First-principles data

Formula; Space group; Case; Method; Remark; Result
rock-salt SnP; Fm-3m; Si substituting for P, 1 in 16; PBE; -; density of states within about 0.4 eV of the Fermi energy 0.328 states/eV per atom
VMoS₂Se₂; P6̄m2; biaxially strained by +2.4% in the ordered crystal's own (0001) plane; PBE+D3(BJ); -; "density of states within about 0.4 eV of the Fermi energy 0.237 states/eV per atom; spin polarisation of the electronic states near the Fermi level -15.42 %; maximum spin magnetic moment on a single atom 0.843 Bohr magnetons"
HfTaC₂; P4/mmm; O substituting for C (next to 2 Hf and 4 Ta), 1 out of 16; r²SCAN; -; density of states within about 0.4 eV of the Fermi energy 0.247 states/eV per atom
CaNi₄PbSi₂; P6̄m2; neutral Pb vacancy, 32 atoms/cell; r²SCAN; -; density of states within about 0.4 eV of the Fermi energy 0.571 states/eV per atom
La5Sn3Cl; P63/mcm; -; PBEsol; -; density of states within about 0.4 eV of the Fermi energy 0.841 states/eV per atom
CoNi₂Fe₃; P3m1; Pt substituting for Ni (next to 2 Co, 9 Fe and 3 Ni), Pt doping level: 25%; PBEsol; -; "density of states within about 0.4 eV of the Fermi energy 0.918 states/eV per atom; spin polarisation of the electronic states near the Fermi level -48.44 %; M_tot per cell 21.47 Bohr magnetons; maximum spin magnetic moment on a single atom 2.711 Bohr magnetons"
TiIrO₄; Cmmm; -; LAK; -; density of states within about 0.4 eV of the Fermi energy 0.347 states/eV per atom
Ni6CdHg2Pb3; P-6m2; -; r²SCAN; -; density of states within about 0.4 eV of the Fermi energy 0.546 states/eV per atom
Ru₃IrO₈; P2/m; -; AM05; -; density of states within about 0.4 eV of the Fermi energy 0.566 states/eV per atom
Sn2Si3C2Ge3; Cm; -; r2SCAN+SOC; -; density of states within about 0.4 eV of the Fermi energy 0.127 states/eV per atom
NbWS₂Se₂; Pmm2; -; LDA (VWN); doubtful; density of states within about 0.4 eV of the Fermi energy 0.451 states/eV per atom
TaReSi₄; P1̄; -; PBE; -; density of states within about 0.4 eV of the Fermi energy 0.214 states/eV per atom